Relaxed structures from a DFT study of Ga on As's site next to Si on As's site in GaAs (F-43m)

They can include metastable forms, forms that only their symmetry keeps from distorting, and reference structures, such as a clean host or a free molecule. Many lattices were held, and may come from another functional. Learned potentials proposed many of the starting structures, and made any amorphous part.

A supercell with the defect (30 As, 33 Ga and 1 Si atoms, charge -1), relaxed in r2SCAN:
64
Lattice="0 0 -11.3358 11.3362 0 0 0 -11.3362 0" pbc="T T T"
Ga 0.024 -5.676 -11.326
Ga 5.661 -5.693 -11.33
Ga 8.451 -2.847 -11.303
As 1.39 -9.993 -9.988
As 7.085 -9.928 -9.927
As 4.228 -7.111 -9.922
As 9.928 -7.096 -9.918
As 1.444 -4.272 -9.905
As 7.064 -4.282 -9.894
As 4.26 -1.444 -9.922
As 9.882 -1.449 -9.887
Ga 8.499 -11.33 -8.496
Ga 0.012 -8.521 -8.518
Ga 5.664 -8.506 -8.515
Ga 2.826 -5.68 -8.488
Ga 8.514 -5.671 -8.492
Ga 0.019 -2.85 -8.498
Ga 5.664 -2.83 -8.494
Ga 2.831 -0.014 -8.533
As 4.243 -9.914 -7.105
As 9.937 -9.921 -7.084
As 1.405 -7.059 -7.059
As 7.086 -7.085 -7.086
As 9.932 -4.257 -7.066
As 4.243 -4.241 -7.087
As 1.441 -1.421 -7.089
As 7.096 -1.414 -7.099
Ga 0.033 -11.332 -5.668
Ga 5.696 -11.316 -5.707
Ga 2.834 -8.478 -5.682
Ga 8.523 -8.483 -5.674
Ga 5.657 -5.658 -5.674
Ga 8.494 -2.828 -5.682
Ga 0.017 -5.585 -5.571
Ga 2.823 -2.842 -5.627
As 1.456 -9.905 -4.27
As 7.09 -9.892 -4.273
As 4.315 -1.392 -4.314
As 9.896 -1.387 -4.257
As 4.248 -7.069 -4.246
As 9.938 -7.08 -4.231
Si 1.476 -4.172 -4.179
As 7.09 -4.249 -4.25
Ga 5.666 -8.49 -2.853
Ga 11.216 -2.899 -2.901
Ga 2.832 -0.064 -2.891
Ga 8.476 -11.31 -2.84
Ga 0.024 -8.52 -2.83
Ga 8.487 -5.682 -2.833
Ga 2.816 -5.619 -2.842
Ga 5.648 -2.834 -2.835
As 4.257 -9.926 -1.458
As 9.902 -9.914 -1.418
As 1.435 -7.089 -1.419
As 7.084 -7.095 -1.405
As 4.283 -4.282 -1.393
As 9.893 -4.254 -1.375
Ga 1.534 -1.406 -1.422
As 7.081 -1.419 -1.42
Ga 11.235 -0.143 -0.099
Ga 2.822 -8.542 -0.025
Ga 8.498 -8.503 -0.005
Ga 2.821 -2.845 -0.033
Ga 5.646 -0.006 -0.011

A supercell with the defect (30 As, 33 Ga and 1 Si atoms, charge -1), relaxed in HSE06:
64
Lattice="0 0 -11.3358 11.3362 0 0 0 -11.3362 0" pbc="T T T"
Ga 8.496 -8.499 -11.333
Ga 0.028 -5.683 -11.322
Ga 5.666 -5.696 -11.328
Ga 8.448 -2.833 -11.303
As 1.38 -9.986 -9.984
As 7.08 -9.925 -9.923
As 4.23 -7.114 -9.925
As 9.923 -7.092 -9.911
As 1.44 -4.279 -9.897
As 7.068 -4.28 -9.898
As 4.258 -1.446 -9.917
As 9.874 -1.441 -9.885
Ga 8.496 -11.329 -8.494
Ga 0.017 -8.516 -8.513
Ga 5.664 -8.504 -8.51
Ga 2.833 -5.684 -8.486
Ga 8.514 -5.665 -8.488
Ga 0.012 -2.847 -8.502
Ga 5.669 -2.834 -8.494
Ga 2.828 -0.008 -8.538
As 4.24 -9.915 -7.106
As 9.932 -9.917 -7.085
As 1.404 -7.059 -7.06
As 7.087 -7.085 -7.084
As 9.932 -4.254 -7.064
As 4.253 -4.249 -7.088
As 1.438 -1.421 -7.098
As 7.095 -1.414 -7.097
Ga 0.035 -11.328 -5.679
Ga 5.697 -11.315 -5.709
Ga 2.838 -8.474 -5.684
Ga 8.525 -8.481 -5.67
Ga 5.666 -5.661 -5.666
Ga 8.496 -2.824 -5.68
Ga 0.028 -5.585 -5.575
Ga 2.832 -2.84 -5.646
As 1.447 -9.896 -4.28
As 7.088 -9.893 -4.274
As 4.315 -1.398 -4.323
As 9.892 -1.368 -4.257
As 4.252 -7.074 -4.242
As 9.938 -7.075 -4.234
Si 1.5 -4.183 -4.191
As 7.095 -4.244 -4.245
Ga 11.174 -2.973 -2.984
Ga 2.835 -0.057 -2.923
Ga 8.467 -11.304 -2.828
Ga 0.015 -8.519 -2.831
Ga 5.667 -8.495 -2.847
Ga 8.492 -5.68 -2.829
Ga 2.82 -5.635 -2.833
Ga 5.645 -2.836 -2.836
As 4.247 -9.932 -1.459
As 9.892 -9.904 -1.414
As 1.431 -7.098 -1.417
As 7.085 -7.096 -1.405
As 4.288 -4.291 -1.394
As 9.896 -4.249 -1.364
Ga 1.576 -1.353 -1.363
As 7.069 -1.417 -1.42
Ga 11.228 -0.134 -0.097
Ga 2.821 -8.545 -0.02
Ga 2.834 -2.873 -0.02
Ga 5.641 -0.003 -0.005

A supercell with the defect (30 As, 33 Ga and 1 Si atoms, charge -1), relaxed in PBEsol:
64
Lattice="0 0 -11.3358 11.3362 0 0 0 -11.3362 0" pbc="T T T"
Ga 0.024 -5.673 -11.327
Ga 8.448 -2.85 -11.301
As 1.389 -9.994 -9.991
As 7.087 -9.925 -9.925
As 4.225 -7.11 -9.923
As 9.929 -7.095 -9.918
As 1.446 -4.265 -9.909
As 7.056 -4.284 -9.895
As 9.885 -1.452 -9.887
As 4.257 -1.443 -9.926
Ga 8.501 -11.33 -8.496
Ga 0.01 -8.522 -8.516
Ga 5.663 -8.504 -8.514
Ga 2.823 -5.677 -8.49
Ga 8.51 -5.67 -8.496
Ga 0.022 -2.85 -8.496
Ga 5.661 -2.829 -8.495
Ga 2.831 -0.012 -8.535
As 4.243 -9.914 -7.105
As 9.942 -9.926 -7.08
As 1.404 -7.056 -7.059
As 7.087 -7.085 -7.085
As 9.934 -4.26 -7.067
As 4.24 -4.239 -7.086
As 1.445 -1.421 -7.087
As 7.1 -1.418 -7.102
Ga 5.702 -11.316 -5.711
Ga 2.83 -8.479 -5.684
Ga 8.526 -8.484 -5.675
Ga 5.655 -5.66 -5.674
Ga 8.497 -2.83 -5.681
Ga 0.036 -0.002 -5.661
Ga 0.016 -5.584 -5.567
Ga 2.825 -2.842 -5.621
As 1.459 -9.907 -4.266
As 7.093 -9.892 -4.274
As 7.089 -4.249 -4.25
As 4.318 -1.388 -4.314
As 9.899 -1.392 -4.255
As 4.243 -7.07 -4.247
As 9.941 -7.081 -4.229
Si 1.469 -4.165 -4.176
Ga 5.667 -8.49 -2.856
Ga 11.223 -2.882 -2.874
Ga 2.835 -0.064 -2.884
Ga 8.479 -11.312 -2.841
Ga 0.027 -8.521 -2.828
Ga 8.485 -5.684 -2.833
Ga 2.812 -5.619 -2.847
Ga 5.648 -2.834 -2.836
As 4.26 -9.925 -1.459
As 9.907 -9.917 -1.416
As 1.436 -7.086 -1.419
As 7.082 -7.096 -1.406
As 4.276 -4.279 -1.397
As 9.888 -4.256 -1.375
Ga 1.522 -1.419 -1.446
As 7.083 -1.418 -1.419
Ga 11.241 -0.148 -0.098
Ga 2.821 -8.542 -0.027
Ga 8.499 -8.503 -0.005
Ga 5.655 -5.693 0.001
Ga 2.817 -2.836 -0.04
Ga 5.648 -0.004 -0.009

A supercell with the defect (30 As, 33 Ga and 1 Si atoms, charge -1), relaxed in RPBE:
64
Lattice="0 0 -11.3358 11.3362 0 0 0 -11.3362 0" pbc="T T T"
Ga 0.027 -5.675 -11.327
Ga 5.657 -5.702 -11.328
Ga 8.442 -2.852 -11.296
As 1.378 -10.009 -10.005
As 7.083 -9.929 -9.928
As 4.222 -7.119 -9.921
As 9.931 -7.096 -9.917
As 1.447 -4.271 -9.904
As 7.055 -4.289 -9.889
As 9.884 -1.456 -9.885
As 4.256 -1.446 -9.926
Ga 8.503 -11.326 -8.5
Ga 0.017 -8.527 -8.523
Ga 5.665 -8.507 -8.513
Ga 2.826 -5.684 -8.483
Ga 8.516 -5.671 -8.49
Ga 0.022 -2.854 -8.494
Ga 5.657 -2.832 -8.491
Ga 2.827 -0.011 -8.54
As 4.236 -9.913 -7.107
As 9.943 -9.924 -7.083
As 1.392 -7.052 -7.056
As 7.086 -7.085 -7.084
As 9.938 -4.262 -7.061
As 4.237 -4.241 -7.078
As 1.446 -1.424 -7.089
As 7.101 -1.417 -7.106
Ga 0.041 -11.335 -5.667
Ga 5.704 -11.31 -5.719
Ga 2.832 -8.468 -5.686
Ga 8.533 -8.478 -5.676
Ga 5.663 -5.654 -5.67
Ga 8.501 -2.825 -5.681
Ga 2.821 -2.841 -5.613
Ga 0.03 -5.567 -5.549
As 1.461 -9.901 -4.271
As 7.091 -9.886 -4.278
As 4.327 -1.389 -4.319
As 9.896 -1.378 -4.258
As 4.243 -7.06 -4.246
As 9.946 -7.076 -4.228
As 7.096 -4.244 -4.245
Si 1.469 -4.149 -4.158
Ga 5.663 -8.487 -2.857
Ga 11.205 -2.88 -2.876
Ga 2.836 -0.065 -2.898
Ga 8.472 -11.304 -2.84
Ga 0.028 -8.52 -2.83
Ga 8.488 -5.684 -2.83
Ga 2.81 -5.611 -2.845
Ga 5.647 -2.834 -2.833
As 4.255 -9.929 -1.465
Ga 1.531 -1.434 -1.46
As 9.907 -9.913 -1.418
As 1.439 -7.087 -1.42
As 7.082 -7.1 -1.406
As 4.282 -4.283 -1.391
As 9.886 -4.259 -1.367
As 7.083 -1.418 -1.42
Ga 11.231 -0.167 -0.118
Ga 2.818 -8.55 -0.027
Ga 8.499 -8.503 -0.001
Ga 2.818 -2.845 -0.035
Ga 5.643 -0.006 -0.014
